Simulation summary

Task: estimate the BEEF-vdW result for LaPtNAs [P4/nmm].
Answer: volume 18.7 Å³ per atom